Simulation summary

crystal  theory  remark  Allen-Feldman thermal conductivity at room temperature [W m-1 K-1]  thermal diffusivity coefficient at room temperature [mm²/s]
amorphous Si₂₆.₇Al₈O₆₅.₃  r2SCAN+rVV10  a learned potential made the glass; the cells have voids; this method failed its lab check; its conductivities tend to be low  0.939  0.535
amorphous La₁₄.₇Hf₁₂Al₁₀.₉O₆₂.₄  r2SCAN+rVV10  a learned potential made the glass; this method failed its lab check; its conductivities tend to be low  0.747  0.329
amorphous Sb35Se65  r2SCAN+rVV10  a learned potential made the glass; this method failed its lab check; its conductivities tend to be low  0.168  0.127
amorphous Zr₃₀.₅Al₃.₄O₆₆.₁  r2SCAN+rVV10  a learned potential made the glass; this method failed its lab check; its conductivities tend to be low  1.04  0.416
amorphous Si₁₇.₇Zr₇La₄.₇P₄O₆₆.₆  r2SCAN+rVV10  a learned potential made the glass; this method failed its lab check; its conductivities tend to be low  0.654  0.341
amorphous Ge25Ga13Se62  r2SCAN+rVV10  a learned potential made the glass; this method failed its lab check; its conductivities tend to be low  0.183  0.132
amorphous Ge50Zn40Al10 oxide  r2SCAN+rVV10  a learned potential made the glass; this method failed its lab check; its conductivities tend to be low  0.740  0.302
amorphous Ge44Se35Te21  r2SCAN+rVV10  a learned potential made the glass; this method failed its lab check; its conductivities tend to be low  0.169  0.123
amorphous GeSbTeSe (atomic ratio Ge:Sb:Te:Se = 20:22:27:31)  r2SCAN+rVV10  a learned potential made the glass; this method failed its lab check; its conductivities tend to be low  0.153  0.120
49.4SiO₂·30.1CaO·11.4B₂O₃·9Al₂O₃ glass  r2SCAN+rVV10  a learned potential made the glass; this method failed its lab check; its conductivities tend to be low  0.806  0.413
amorphous GeSeS (atomic ratio Ge:Se:S = 9:67:24)  r2SCAN+rVV10  a learned potential made the glass; this method failed its lab check; its conductivities tend to be low  0.123  0.0959
amorphous Ge42S38Te20  r2SCAN+rVV10  a learned potential made the glass; this method failed its lab check; its conductivities tend to be low  0.177  0.130